Calculated properties

With DFT (r2SCAN), we obtain for a zirconium dopant on a hafnium site in HfTi2V2N5 [I4/mmm, tetragonal] (sublattice concentration 1/5) (remark: doubtful: the cells may differ in a second way, such as a distortion that only some of them made, so their differences needn't come from the stated change) a lattice parameter a of 3.022 angstrom, a lattice constant c of 21.35 angstrom, an average bond length at the dopant site (6 nearest neighbors) of 2.180 angstrom and a change in average atomic volume of 0.554 %.
Calculations on Cu substituting for Mo in MoAl5 [P6322] (1 in 8) with DFT (r2SCAN) yield a lattice parameter a of 4.859 angstrom, a lattice constant c of 8.885 angstrom, an average bond length at the dopant site (12 nearest neighbors) of 2.792 angstrom and a change in average atomic volume of 0.026 %.
Calculations on a scandium dopant on a platinum site in 1T-PtS2 (sublattice concentration 1/9) with r²SCAN+rVV10 yield a lattice parameter a of 3.547 angstrom, a lattice constant c of 5.329 angstrom and an average bond length at the dopant site (6 nearest neighbors) of 2.542 angstrom.
With DFT (r2SCAN), we obtain for Hg substituting for Cd (site 3 of 3) in MgCd3Zn4O8 [Pm] (1 in 6) a lattice parameter a of 5.901 angstrom, a lattice parameter b of 3.353 angstrom, a lattice constant c of 10.85 angstrom, an average bond length at the dopant site (4 nearest neighbors) of 2.227 angstrom and a change in average atomic volume of 0.462 %.
Calculations on a 2D sheet of As2O3 with hybrid DFT (HSE06) yield a lattice parameter a of 4.654 angstrom, a lattice parameter b of 8.301 angstrom and a thickness excluding van der Waals radii of 2.093 angstrom.
With DFT (r2SCAN), we obtain for Ag3Cl5 [C2/m, monoclinic] a lattice parameter a of 11.22 angstrom, a lattice parameter b of 6.101 angstrom, a lattice constant c of 7.930 angstrom, a mass density of 4.290 g cm⁻³, a ⟨d_NN⟩ of 2.465 angstrom and an angle β between the conventional lattice vectors a and c of 134.4 °.
Calculations on a palladium dopant on a silicon site in TiSi2 [P3_212, trigonal] (sublattice concentration 1/18) with DFT (r2SCAN) yield a lattice parameter a of 4.722 angstrom, a lattice constant c of 6.591 angstrom, an average bond length at the dopant site (10 nearest neighbors) of 2.694 angstrom and a change in average atomic volume of 1.101 %.
Calculations on Mg6RhAg [I4/mmm] with DFT (r2SCAN) yield a lattice parameter a of 4.592 angstrom and a lattice constant c of 14.54 angstrom.
Calculations on a tin dopant on a palladium site in SrZrPdTe3 [P2_1/m, monoclinic] (sublattice concentration 1/4) with DFT (r2SCAN) yield a lattice parameter a of 8.576 angstrom, a lattice parameter b of 4.184 angstrom, a lattice constant c of 10.24 angstrom, an average bond length at the dopant site (8 nearest neighbors) of 3.054 angstrom and a change in average atomic volume of 1.367 %.
Calculations on a zinc dopant on a palladium site in HfPd [Cmcm, orthorhombic] (sublattice concentration 1/12) with DFT (r2SCAN) yield a lattice parameter a of 3.289 angstrom, a lattice parameter b of 10.30 angstrom, a lattice constant c of 4.357 angstrom, an average bond length at the dopant site (9 nearest neighbors) of 2.819 angstrom and a change in average atomic volume of -0.154 %.
Calculations on a phosphorus dopant on a selenium site (next to 1 Ag, 2 Al and 1 Sn) in AgAlSnSe4 [Imma, orthorhombic] (sublattice concentration 1/16) with DFT (r2SCAN) yield a lattice parameter a of 7.713 angstrom, a lattice parameter b of 7.903 angstrom, a lattice constant c of 10.98 angstrom, an average bond length at the dopant site (4 nearest neighbors) of 2.479 angstrom and a change in average atomic volume of -0.824 %.
Calculations on a thin (11-20)-oriented layer of SrIrNiZn (thickness ≈ 8 Å) with DFT-PBEsol yield a lattice parameter a of 5.689 angstrom, a lattice parameter b of 7.298 angstrom, a ⟨d_NN⟩ of 2.519 angstrom and a thickness excluding van der Waals radii of 6.560 angstrom.
With DFT-PBEsol, we obtain for InGa3Al2Sb6 [P2] a lattice parameter a of 7.636 angstrom, a lattice parameter b of 3.194 angstrom and a lattice constant c of 11.74 angstrom.
With DFT (r2SCAN), we obtain for a cobalt dopant on a nickel site in HfNbNiSi2 [C2/m, monoclinic] (sublattice concentration 1/6) a lattice parameter a of 9.479 angstrom, a lattice parameter b of 3.826 angstrom, a lattice constant c of 9.269 angstrom, an average bond length at the dopant site (4 nearest neighbors) of 2.272 angstrom and a change in average atomic volume of -0.046 %.
Calculations on Ga substituting for Si in SrAgSi [P63/mmc] (1 in 8) with DFT (r2SCAN) yield a lattice parameter a of 4.376 angstrom, a lattice constant c of 9.175 angstrom, an average bond length at the dopant site (3 nearest neighbors) of 2.585 angstrom and a change in average atomic volume of 0.386 %.
Calculations on a manganese dopant on a copper site in CuBS2 [I-42d, tetragonal] (sublattice concentration 1/8) with DFT (r2SCAN) yield a lattice parameter a of 5.012 angstrom, a lattice constant c of 9.020 angstrom, an average bond length at the dopant site (4 nearest neighbors) of 2.302 angstrom and a change in average atomic volume of 0.633 %.
With DFT (r2SCAN), we obtain for a silver dopant on a zinc site in Sc4CoZnGa2 [R-3m, rhombohedral] (sublattice concentration 1/4) a lattice parameter a of 4.674 angstrom, a lattice constant c of 22.88 angstrom, an average bond length at the dopant site (14 nearest neighbors) of 3.079 angstrom and a change in average atomic volume of 0.640 %.
With DFT (r2SCAN), we obtain for Ni substituting for Pt (4-fold site) in Y2Pt3AuAl4 [P-4m2] (1 in 12) a lattice parameter a of 4.214 angstrom, a lattice constant c of 10.42 angstrom, an average bond length at the dopant site (4 nearest neighbors) of 2.469 angstrom and a change in average atomic volume of -0.613 %.
With DFT (r2SCAN), we obtain for a zinc dopant on a gallium site in CuCd2GaS4 [Cm, monoclinic] (sublattice concentration 1/4) a lattice parameter a of 14.81 angstrom, a lattice parameter b of 3.865 angstrom, a lattice constant c of 6.994 angstrom, an average bond length at the dopant site (4 nearest neighbors) of 2.385 angstrom and a change in average atomic volume of 1.187 %.
With DFT (r2SCAN), we obtain for Li substituting for Nb in cubic perovskite BaNbO3 [Pm-3m] (1 in 8) a lattice parameter a of 4.102 angstrom, an average bond length at the dopant site (6 nearest neighbors) of 2.179 angstrom and a change in average atomic volume of 0.147 %.
With DFT (r2SCAN), we obtain for a silicon dopant on an aluminum site in H-phase Ti2AlN (25% Si substitution) a lattice parameter a of 2.975 angstrom, a lattice constant c of 13.42 angstrom, an average bond length at the dopant site (12 nearest neighbors) of 2.815 angstrom and a change in average atomic volume of -1.575 %.
With DFT-PBEsol, we obtain for TaRuCoPt [Pmmm, orthorhombic] a lattice parameter a of 3.723 angstrom, a lattice parameter b of 3.765 angstrom and a lattice constant c of 3.920 angstrom.
Calculations on a 2D sheet of AgSbGa2S5 with DFT-PBEsol yield a lattice parameter a of 3.779 angstrom and a thickness excluding van der Waals radii of 12.55 angstrom.
With DFT (r2SCAN), we obtain for an oxygen dopant on a carbon site in Ta2Mo2CN [P-3m1, trigonal] (sublattice concentration 1/4) a lattice parameter a of 3.079 angstrom, a lattice constant c of 9.501 angstrom, an average bond length at the dopant site (6 nearest neighbors) of 2.228 angstrom and a change in average atomic volume of -0.460 %.